Crystal; Symmetry; Case; Functional; Remark; Valence band maximum below the vacuum level [eV]
orthorhombic SrGeOSe2; P212121; (1 0 0) slab, 9.3 Å slab; DFT (LDA); -; 5.7
trigonal GaSiO3; P-31m; (11-20) slab, 4.7 Å slab; TASK; doubtful: the cells may differ in a second way, such as a distortion that only some of them made, so their differences needn't come from the stated change; 7.3
cubic Fr2RbLuF6 (francium rubidium lutetium fluoride); Fm-3m; (1 1 0) slab, 13.6 Å slab; DFT-r2SCAN; -; 6.4
CuC3NH4I; P-1; sheet, 2 layers; rVV10; -; 4.6
hexagonal CsMgI3 (cesium magnesium iodide); P63/mmc; (10-10) slab, 14.1 Å slab; sX-LDA; -; 5.9
RbK4F5; -; (110) film, about 11 Å thick ({321} on the underlying cubic axes); DFT-r2SCAN; -; 5.6
monoclinic GeO2; C2/m; (0 0 1) slab, 6.0 Å slab; HISS; -; 10.4
In2S3; Imm2; (100) surface, 11.8 Å film; DFT-HSE06; -; 7.1
double perovskite ScSr2SbO6; P21/c; (0 1 0) slab, 5.7 Å slab; DFT-HSE06; -; 5.9
orthorhombic GaAl2As3 (gallium aluminum arsenide); Pmn21; (1 0 0) slab, 10.0 Å slab; DFT (LDA); -; 5.3
K2LiGaAs2; Cmce; (110) surface, 4.8 Å film; r²SCAN+rVV10+SOC; -; 3.2
orthorhombic Y2ScN3 (yttrium scandium nitride); Immm; (0 1 0) slab, 4.8 Å slab; DFT-PBEsol; -; 3.0